DFT results

formula, symmetry, system, method, result
SnMgO2, "Imma, #74", under biaxial strain of +1% in the (001) plane, rev-vdW-DF2, distance from oxygen to the furthest atom in its first coordination sphere 2.240 angstrom; (001) out-of-plane strain -1.352 %
Zr3HfO8, Amm2, +0.75% biaxial strain in the (001) plane, PBEsol, distance from oxygen to the furthest atom in its first coordination sphere 2.086 angstrom; (001) out-of-plane strain -0.313 %
TiVP4O14, "P1, #1", under biaxial strain of -2% in the (001) plane, PBE, distance from oxygen to the furthest atom in its first coordination sphere 1.620 angstrom; (001) out-of-plane strain 2.110 %
lithium manganese silicate, "Fmm2, #42", -, PBEsol, distance from oxygen to the furthest atom in its first coordination sphere 1.651 angstrom
ZnIn2O4, Pnma, -2.4% uniaxial strain along [100], PBEsol, distance from oxygen to the furthest atom in its first coordination sphere 2.257 angstrom; average Poisson strain 1.092 %
HfWO5, Pmm2, -, r2SCAN, distance from oxygen to the furthest atom in its first coordination sphere 2.119 angstrom
zinc metasilicate, "Ibam, #72", uniaxially strained by -0.5% along [010], PBEsol, distance from oxygen to the furthest atom in its first coordination sphere 1.633 angstrom; average Poisson strain 0.216 %
TiSi2O6, "C222, #21", under biaxial strain of -1.2% in the (100) plane, LDA, distance from oxygen to the furthest atom in its first coordination sphere 1.784 angstrom; (100) out-of-plane strain 1.225 %
GeSi2O6, "C222, #21", under biaxial strain of +1.5% in the (001) plane, PBEsol, distance from oxygen to the furthest atom in its first coordination sphere 1.734 angstrom; (001) out-of-plane strain -1.893 %
ζ-niobium pentoxide, -, uniaxially strained by -1% along [100], PBEsol, distance from oxygen to the furthest atom in its first coordination sphere 2.210 angstrom; average Poisson strain 0.315 %
Sr2ZrRuO6, C2/m, +3% uniaxial strain along [100], PBE, distance from oxygen to the furthest atom in its first coordination sphere 2.115 angstrom; average Poisson strain -0.871 %
Ta2O5, C2/m, +1% biaxial strain in the (100) plane, PBE, distance from oxygen to the furthest atom in its first coordination sphere 2.082 angstrom; (100) out-of-plane strain -0.557 %
SiGe3O8, "C2, #5", uniaxially strained by -1% along [010], r2SCAN, distance from oxygen to the furthest atom in its first coordination sphere 1.750 angstrom; average Poisson strain 0.189 %
hafnium titanate, "P2_1/c, #14", uniaxially strained by -1% along [100], PBEsol, distance from oxygen to the furthest atom in its first coordination sphere 2.090 angstrom; average Poisson strain 0.339 %
Si2As2O, "Cmc2_1, #36", -, PBEsol, distance from oxygen to the furthest atom in its first coordination sphere 1.674 angstrom
SnSi2O6, C2, -0.8% biaxial strain in the (001) plane, PBE, distance from oxygen to the furthest atom in its first coordination sphere 1.652 angstrom; (001) out-of-plane strain 0.343 %
GaAlO3, Cm, +1.5% biaxial strain in the (100) plane, PBEsol, distance from oxygen to the furthest atom in its first coordination sphere 2.070 angstrom; (100) out-of-plane strain -1.740 %
BaPbZr2O6, Pmm2, -1.5% biaxial strain in the (100) plane, PBEsol, distance from oxygen to the furthest atom in its first coordination sphere 2.142 angstrom; (100) out-of-plane strain 0.941 %
MgScYO4, "Aem2, #39", at p = 6 GPa, PBE, distance from oxygen to the furthest atom in its first coordination sphere 2.236 angstrom; dilatation ΔV/V -5.842 %
SnGeSi2O8, "Pmmm, #47", uniaxially strained by +2.4% along [010], PBEsol, distance from oxygen to the furthest atom in its first coordination sphere 2.237 angstrom; average Poisson strain -0.176 %
In2AlGaO6, "Cm, #8", under biaxial strain of -3% in the (100) plane, PBEsol, distance from oxygen to the furthest atom in its first coordination sphere 1.864 angstrom; (100) out-of-plane strain 3.315 %
SrPbHf2O6, "Amm2, #38", uniaxially strained by -0.8% along [010], PBEsol, distance from oxygen to the furthest atom in its first coordination sphere 2.139 angstrom; average Poisson strain 0.160 %
Zn2ZrTiO6, C2/m, +2% biaxial strain in the (001) plane, PBE, distance from oxygen to the furthest atom in its first coordination sphere 2.226 angstrom; (001) out-of-plane strain -1.675 %
silica, "C2, #5", under biaxial strain of -1% in the (001) plane, PBE, distance from oxygen to the furthest atom in its first coordination sphere 1.650 angstrom; (001) out-of-plane strain 0.745 %
TiGeSi2N4O2, P1, -2.4% uniaxial strain along [010], PBEsol, distance from oxygen to the furthest atom in its first coordination sphere 1.791 angstrom; average Poisson strain 0.714 %
ScLuAl2O6, Pmma, at 2 GPa, PBE, distance from oxygen to the furthest atom in its first coordination sphere 2.134 angstrom; dilatation ΔV/V -1.057 %
KHAs2O6, "P2_1/c, #14", under biaxial strain of +1.2% in the (100) plane, PBE, distance from oxygen to the furthest atom in its first coordination sphere 1.938 angstrom; (100) out-of-plane strain -1.224 %
Sn2GeSiO8, Cmmm, -0.5% biaxial strain in the (010) plane, PBEsol, distance from oxygen to the furthest atom in its first coordination sphere 2.081 angstrom; (010) out-of-plane strain 0.124 %
ZrHfSiO6, "P2, #3", at p = 2 GPa, PBEsol, distance from oxygen to the furthest atom in its first coordination sphere 1.939 angstrom; dilatation ΔV/V -2.370 %
BiSbO2Te2, "Cmmm, #65", -, PBE, distance from oxygen to the furthest atom in its first coordination sphere 2.302 angstrom
CdSnSiGeO7, P1, +1.2% uniaxial strain along [010], r2SCAN, distance from oxygen to the furthest atom in its first coordination sphere 1.766 angstrom; average Poisson strain -0.443 %
NaLiMo2O4, C2/m, -1.6% biaxial strain in the (100) plane, PBEsol, distance from oxygen to the furthest atom in its first coordination sphere 2.375 angstrom; (100) out-of-plane strain 0.970 %